DFT results

Within r2SCAN+rVV10, a gain peak (mostly the O-H stretch of hydrogen-bonded OH bonded to Si; the higher in wavenumber of 2 such) in the infrared difference spectrum (after less before, reacting groups only, field normal to the surface, 20 cm-1 line width) of the step O-H* + HfCp(NMe2)3 → O-Hf(C5H5)(NMe2)2* + HNMe2 on α-cristobalite SiO2(101) with 4.9 single silanols per nm² (1.6 nm² cell) (remark: such values missed their lab check in r2SCAN+rVV10; the product may have lower forms) is found to have a vibrational frequency in the harmonic approximation of 3538 cm^-1.
The band of the Hf-F stretch of F bonded to three Hf (mixed with the skeletal bend at Hf bonded to four F and three O; skeletal bend at Hf bonded to five F and three O; 3 modes per cell) on fluorinated monoclinic HfO2(-111), with 18.3 F per nm² (computational cell 1.3 nm² in area) was studied in DFT (PBEsol) (remark: such values missed their lab check in r2SCAN+rVV10; less sure, as it couples to atoms that were held), where its harmonic freq. (intensity-weighted avg.) equals 341 cm^-1.